Simulation summary

Q: What does DFT (PBEsol) give for wurtzite GaN ((0001) film at +3% biaxial strain) (remark: not checked against measurements)?
A: The clamped static relative permittivity perpendicular to the c axis is 11.23 and the static dielectric constant along c at fixed strain is 11.63.

Task: estimate the DFT (PBEsol) result for wurtzite AlN with La on 16.7% of the cation sites ((0001) film at +3% biaxial strain, one quasi-random Al40La8N48 cell) (remark: not checked against measurements).
Answer: clamped static relative permittivity perpendicular to the c axis 12.58 and static dielectric constant along c at fixed strain 14.74

Q: What does r2SCAN meta-GGA give for gallium- and yttrium-codoped wurtzite AlN, with 4.17% and 4.17% of cation sites occupied, respectively (zero pressure, one Al$_{44}$Ga$_{2}$Y$_{2}$N$_{48}$ SQS)?
A: The clamped static relative permittivity perpendicular to the c axis is 8.21 and the static dielectric constant along c at fixed strain is 9.69.

Task: estimate the DFT (PBEsol) result for wurtzite BeO doped with 4.17% Zn on the cation sites (zero pressure, one Be$_{46}$Zn$_{2}$O$_{48}$ SQS) (remark: not checked against measurements).
Answer: clamped static relative permittivity perpendicular to the c axis 7.06, static dielectric constant along c at fixed strain 7.87, ion-clamped dielectric constant perpendicular to c 3.18 and optical dielectric constant along the c-axis 3.25

Q: What does DFT-LDA give for wz-Al$_{0.75}$Sc$_{0.25}$N with Zr and compensating vacancies on 6.25% and 2.08% of the cation lattice sites, respectively ((0001)-oriented film at 0% biaxial strain, single Al$_{32}$Sc$_{12}$Zr$_{3}$N$_{48}$ special quasirandom structure) (remark: not checked against measurements)?
A: The clamped static relative permittivity perpendicular to the c axis is 10.03 and the static dielectric constant along c at fixed strain is 15.95.

Task: estimate the DFT-LDA result for wurtzite GaN doped with 16.7% Gd on the cation sites ((0001)-oriented film at +2% biaxial strain, single Ga$_{40}$Gd$_{8}$N$_{48}$ special quasirandom structure) (remark: not checked against measurements).
Answer: clamped static relative permittivity perpendicular to the c axis 11.60 and static dielectric constant along c at fixed strain 13.73

Q: What does r2SCAN+rVV10 give for wurtzite GaN with Sc on 41.7% of the cation sites, with the dopants confined to every second basal plane (stress-free, Ga28Sc20N48 cell) (remark: not checked against measurements)?
A: The clamped static relative permittivity perpendicular to the c axis is 11.31 and the static dielectric constant along c at fixed strain is 12.71.

Q: What does r2SCAN+rVV10 give for calcium- and tantalum-codoped wurtzite AlN, with 25% and 12.5% of cation sites occupied, respectively (zero pressure, one Al$_{30}$Ca$_{12}$Ta$_{6}$N$_{48}$ SQS)?
A: The clamped static relative permittivity perpendicular to the c axis is 10.91 and the static dielectric constant along c at fixed strain is 13.77.